First-principles data

r²SCAN run on Cu2 Hf3 In3 (space group P-62m) finished: bulk modulus = 117 GPa
r²SCAN run on N3 Ti2 Zr1 (space group Immm) finished: bulk modulus = 275 GPa
r²SCAN run on Ag1 Ca1 Zn1 (space group C2/m) finished: bulk modulus = 53 GPa
r²SCAN run on Ag1 Ca4 Pd2 Pt1 (space group R-3m) finished: bulk modulus = 59 GPa
r²SCAN run on SrMg2Sn4 (space group C2/c) finished: bulk modulus = 42 GPa
r²SCAN run on Lu1 Ni1 Pb1 (space group P-62m) finished: bulk modulus = 98 GPa
r²SCAN run on Al1 In1 S5 Sr2 (space group Cmc21) finished: bulk modulus = 51 GPa
r²SCAN run on Fe1 Si2 Y2 (space group C2/m) finished: bulk modulus = 93 GPa